First-principles data

bare Ir(111), surface Ir atom (bonded to 9 Ir, and to S of the adsorbate; 0.1 Å above the adsorbate-free surface's top heavy atom) beside intact adsorbed MeSH, coverage 0.98 per nm² by r²SCAN+rVV10 -> shortest bond length Ir-Ir 2.73 Å, longest bond length Ir-Ir 2.76 Å, bond length Ir-S (to the adsorbate) 2.31 Å
tetragonal (P4mm) BaTiO3(001) sandwiched between RuO2-terminated SrRuO3(001) electrodes under short-circuit conditions, 17 cation planes thick, ending in BaO, cubic perovskite SrRuO3 strained to fit the film, abrupt single-domain model, with Pb in place of all the outermost cations at its top interface, polarized toward the top interface, at the interface that the polarization points away from by r²SCAN+rVV10 (remark: not checked against measurements) -> distance from the film's outermost cations to the electrode's first plane 2.07 Å, buckling of the electrode's first plane 0.09 Å, Bader charge of the nearer half of the electrode -1.11 e/nm², mean Bader charge of the film's outermost O -1.17 e, greatest height of the film's O beyond its outermost cations 0.04 Å
wurtzite aluminum nitride (P6_3mc), Ti at the Al position, neutral spin-1/2 center, direction-averaged by PBEsol (partly with r²SCAN force constants) + T-matrix and Boltzmann transport (remark: the same calculation in r2SCAN missed its lab check; leaves out scattering by the defect's spin or reorientation; the force constants are rough; sensitive to a small gap between the defect's levels) -> lattice thermal conductivity at 300 K (1e17 defects/cm³) 312 W/(m K), lattice thermal conductivity at 300 K (1e18 defects/cm³) 304 W/(m K), lattice thermal conductivity at 300 K (1e19 defects/cm³) 258 W/(m K), lattice thermal conductivity at 300 K (1e20 defects/cm³) 144 W/(m K), lattice thermal conductivity at 300 K (1e21 defects/cm³) 50.4 W/(m K)
boron-doped Al0.75Sc0.25N, hexagonal BN-like polymorph with planarity enforced, 8.33% cation-site doping, lattice-matched in plane to wurtzite (0001), biaxially strained by 0%, one SQS supercell (Al32Sc12B4N48) by LDA (remark: not checked against measurements) -> lattice constant a 3.186 Å, lattice constant c 4.476 Å
ordered Hf0.5Zr0.5O2 (Pc), Si at the Hf position, ordered phase of the alloy, minimum-energy defect configuration at each q by r²SCAN (remark: not checked against measurements) -> relaxation volume (charge +1, Fermi level at the valence band top) 6.3 Å³, relaxation volume (charge +1, Fermi level at the conduction band bottom) 8.4 Å³
NiAl (110), bare, reaction Hf(NMe2)4 → C8H23HfN4* + H* (by C-H scission; Hf(NMe2)4 = tetrakis(dimethylamido)hafnium), cell footprint 0.92 nm² by rev-vdW-DF2//r²SCAN+rVV10 (remark: not checked against measurements) -> reaction energy (from the separated reactants to the adsorbed products, with the surface annealed) -1.78 eV
C49 HfSi2 (Cmcm) by r²SCAN+SOC + Boltzmann transport (remark: the same calculation in r2SCAN missed its lab check) -> phonon-limited resistivity at 295 K (along a) 15.4 μΩ cm, phonon-limited resistivity at 295 K (along b) 39.8 μΩ cm, phonon-limited resistivity at 295 K (along c) 12.5 μΩ cm, phonon-limited resistivity at 295 K (averaged over directions) 17.6 μΩ cm
4H-SiC (P63mc), As on Si's site next to interstitial N, 4H polytype, charge 0, on the Si site with 4 C at 1.89 to 1.90 Å, atom: N with 1 C at 1.42 Å and 3 Si at 1.65 to 2.02 Å, part of the defect by HSE06 ΔSCF on r²SCAN geometries (remark: such values missed their lab check) -> core-level N 1s binding-energy shift (relative to N on C's site at charge +1) -2.59 eV
ZrO2, tetragonal, S.G. P42/nmc, 3.12% of cation sites occupied by Ce, fully relaxed Zr31CeO64 supercell, one special quasi-random structure by GGA-PBEsol (remark: the same calculation in r2SCAN+rVV10 missed its lab check) -> energy relative to the polar Pca21 phase 19.7 meV per formula unit
amorphous SiCN:H with a hydrogen content of 39 at.% (simulation cell Si36N22C28H54), reaction Si-H + NH3 → Si-NH2 + H2 of one molecule with one Si-H bond, one representative scissile bond of 1.47 Å, first coordination shells: 1 H and 3 N around the attacked Si, 1 Si around the leaving H by rev-vdW-DF2 on r²SCAN+rVV10 geometries (remark: not checked against measurements; the glass is a bond-switching model) -> energy of the molecule beside the bond before it reacts (relative to the free gas and the empty glass) -0.45 eV
Gd-substituted Pbca ZrO2 (antipolar orthorhombic), Gd/(all cations) = 6.25%, compensating O vacancy site fraction = 1.56%, Zr30Gd2O63 SQS supercell, one configuration, matched to the polar phase's (111) plane at 0% biaxial strain, own lowest-energy orientation by HSE06 on r²SCAN+rVV10 geometries (remark: not checked against measurements; 4f levels left out) -> calculated band gap (counting any defect levels) 4.94 eV
the reaction CH2NH2* → CHNH2* + H* on Ni(111) by optB88-vdW//rev-vdW-DF2 (remark: the same calculation in rev-vdW-DF2 missed its lab check) -> activation barrier from the adsorbed reactant 0.69 eV
Pd2Si (palladium silicide) (P-62m), palladium-on-silicon-site plus silicon monovacancy pair by RPBE (remark: the same calculation in r2SCAN missed its lab check on diffusion in compounds; the crystal distorts easily, so it may depend on the cell) -> effective formation energy (stoichiometric crystal at 300 °C) 2.71 eV
HfF4(100) facet, reaction Hf(acac)3* + F* + Sn(acac)2(g) → Hf(acac)4* + SnF(acac)(g) at a top Hf atom (originally bonded to 6 F), simulation cell with a 1.52 nm² cross-section parallel to the surface by HSE06-D3(BJ)//r²SCAN+rVV10 (remark: not checked against measurements; a state may be metastable; crowded by its periodic images) -> reaction energy of the ligand's uptake 0.57 eV
MgPd5P (P4/mmm), r2SCAN structure by PBEsol + Boltzmann transport with a constant mean free path (remark: the same calculation in r2SCAN missed its lab check; the mean Hall coefficient's sign depends on the scattering that is assumed) -> ordinary weak-field Hall coefficient at 295 K (negative if electron-like) (field along a) 5.47 ×10⁻¹⁰ m³/C, ordinary weak-field Hall coefficient at 295 K (negative if electron-like) (field along c) 2.28 ×10⁻¹⁰ m³/C, ordinary weak-field Hall coefficient at 295 K (negative if electron-like) (averaged over directions) 4.41 ×10⁻¹⁰ m³/C
Mo (Im-3m), free-standing 0.79 nm diameter [110] nanowire, 14 atoms per repeat by r²SCAN (remark: magnetic here, unlike the bulk, perhaps spuriously) -> density of states at the Fermi level 0.968 states/(eV atom)
gaseous FeI(CO)3⁻, triplet, anion of: tricarbonyliodoiron by ωB97X-D3(BJ) (remark: a ground state's spin is unsure) -> zero-point energy 0.662 eV, lowest harmonic wavenumber 40 cm-1, highest harmonic wavenumber 2093 cm-1
amorphous In-Ga-Zn oxide (In:Ga:Zn = 1:2:1), O atom (bonded to 1 In and 2 Ga; 3.45 Å from the defect) at an O vacancy holding two H (charge 0; as two H on metals; the missing O was bonded to 1 Ga and 3 Zn; nearest metals Zn at 1.7 Å, Zn at 1.9 Å, Zn at 1.9 Å, Ga at 2.4 Å and In at 3.5 Å) by r²SCAN (remark: not checked against measurements; a learned potential made the glass; includes a lasting rearrangement of the glass; with the core hole its sign may differ) -> initial-state O 1s binding-energy shift (relative to its element's mean in the defect-free film) -0.56 eV, initial-state O 1s binding-energy shift (relative to the same atom without the defect) 0.29 eV
monoclinic Hf0.5Zr0.5O2, space group P21/c, with Ce substituted on 6.25% of the cation sublattice, Hf15Zr15Ce2O64 SQS supercell, one configuration, matched to the polar phase's (001) plane at -3% biaxial strain, own lowest-energy orientation by r²SCAN+rVV10 (remark: not checked against measurements) -> shortest edge of the pseudocubic cell 4.915 Å, middle edge of the pseudocubic cell 5.112 Å, longest edge of the pseudocubic cell 5.420 Å
CH3CHCH2(ads) → CH3CHCH(ads) + H(ads) on Si-terminated RhSi(011) (MnP type, axes b < a < c) by harmonic transition-state theory on r²SCAN+rVV10//rev-vdW-DF2 (remark: the same calculation in rev-vdW-DF2 missed its lab check on barriers) -> log10 of the forward rate constant in s⁻¹ (200 °C) 5.2, log10 of the forward rate constant in s⁻¹ (300 °C) 6.6, log10 of the forward rate constant in s⁻¹ (400 °C) 7.6, log10 of the backward rate constant in s⁻¹ (300 °C, per site at unit coverages) 6.0, log10 of the reaction probability per collision from the gas (300 °C) -2.1
hydrolysis of the Si–O bond in the SiO2 cluster model Si(OH)3-OSi(OH)3 by H2O in aqueous solution, extra explicit H2O: 3, medium: pure water, mechanism: associative by DLPNO-CCSD(T)/CBS//B3LYP-D4 plus ωB97M-V/SMD solvation (remark: this method missed its lab check; in ωB97M-V/SMD it lies below a neighboring minimum, so is no barrier from that side) -> Gibbs energy of the first transition state relative to the separated reactants (Si-O forms and 2 H transfers, 25 °C) 88.6 kJ/mol, Gibbs energy of the second transition state relative to the separated reactants (Si-O breaks and H transfer, 25 °C) 88.4 kJ/mol
InP (F-43m) with Ge on 3.12% of the P sites (6.1×10²⁰ cm⁻³), periodic array of neutral dopants, at the undoped r2SCAN+rVV10 lattice, no spin-orbit coupling by LAK on r²SCAN geometries (remark: the same calculation in HSE06 missed its lab check) -> calculated change in the band gap (undoped host with as many holes in jellium) 0.009 eV, rise of the absorption edge (undoped host with as many holes in jellium) 0.324 eV, optical effective mass (undoped host with as many holes in jellium) 0.554 m_e, unscreened plasma energy (undoped host with as many holes in jellium) 1.24 eV
gaseous Al(CF3)Cl2⁻, doublet, anion of: dichloro(trifluoromethyl)aluminium by ωB97X-D3(BJ) -> Al-C distance 2.068 Å, Al-Cl distance (center to ligand) 2.184 Å, C-Al-Cl angle 105 degrees, Cl-Al-Cl angle 109 degrees
bare α-Al2O3(0001), band of the antisymmetric N-C stretch of CH3 bonded to N (mixed with the skeletal bend at Al bonded to N and three O; one mode per cell) at the reacting site after the step SiMe3(NMe2) → SiMe3* + NMe2*, 1.4 nm² cell by r²SCAN+rVV10 (remark: the product may have lower forms) -> mean length of the stretching bonds 1.445 Å, Cartesian force constant between the bond's two atoms (along the bond) 20.7 eV/Å², share of the named motion in the band 63 %
bare w-ZnO(10-10), Hf atom (in Cl3Hf; bonded to 3 Cl, and to 2 O of the surface) of the adsorbed product of the step HfCl4 → HfCl3* + Cl*, surface coverage 0.75 nm⁻² by HSE06 ΔSCF on r²SCAN+rVV10 geometries (remark: its lab check passed, but had no case like this; its calibration, in a metal, may not carry over; the product may have lower forms; less sure, as electrons probably drifted into a level that the hole pulls down; less sure for a transition metal in a compound) -> core-level Hf 4f7/2 binding energy (from the vacuum level of the adsorbate-free surface, calibrated to one measured line) 22.72 eV
gas-phase dissociative electron attachment e⁻ + Rh(allyl)(CO)3 → Rh(allyl)(CO)2⁻ + CO by ωB97M-V//ωB97X-D3(BJ) (remark: not checked against measurements) -> thermochemical threshold energy at 0 K 0.03 eV
Pd (Fm-3m), slip by 1/2[110] on (001) by LDA on r²SCAN geometries (remark: not checked against measurements) -> unstable stacking fault energy (relaxed only along the normal) 866 mJ/m²
silicon (100) surface, initially bare with p(2×2) buckled dimers, with 6.8 × 10¹⁴ F atoms/cm² adsorbed, simulation cell with a 1.18 nm² cross-section parallel to the surface by r²SCAN+rVV10 -> mean Bader charge before the modification (surface Si bonded to 1 F of the added atoms) -0.01 e, mean Bader charge after the modification (surface Si bonded to 1 F of the added atoms) 0.89 e, mean length of the intact back bonds to Si before the modification (surface Si bonded to 1 F of the added atoms) 2.352 Å, mean length of the intact back bonds to Si after the modification (surface Si bonded to 1 F of the added atoms) 2.377 Å
reaction AlH2(Cp)* → AlH2* + (Cp)* on Al/Sc-terminated Al3Sc(111) by RPBE//rev-vdW-DF2 (remark: this method puts whole depositions too far uphill) -> reaction energy (each species adsorbed separately) -0.81 eV
bare Pt(111), reaction RuCpEt(CO)2 → Ru(C5H5)(CO)2* + Et* (RuCpEt(CO)2 = dicarbonyl(cyclopentadienyl)(ethyl)ruthenium), 1.07 nm² cell by r²SCAN+rVV10 (remark: its electronic state is in doubt) -> Ru-C distance at the transition state (a bond that the reaction breaks) 2.44 Å, lower bound on the transition state's imaginary frequency 384 cm-1
the gas-phase reaction WO2HF → WO2 + HF by PBE0-D3(BJ) -> magnitude of the transition state's imaginary frequency 442 cm-1, W-H distance in the transition state (breaking bond) 2.094 Å, W-F distance in the transition state (breaking bond) 2.134 Å, F-H distance in the transition state (forming bond) 1.030 Å
the gas-phase dissociative ionization e⁻ + ZnCl(NSi2H6) → ZnCl + NSi2H6⁺ (rearranged) + 2 e⁻ by r²SCAN-D4//ωB97X-D3(BJ) (remark: not checked against measurements) -> thermochemical threshold energy at 0 K 9.66 eV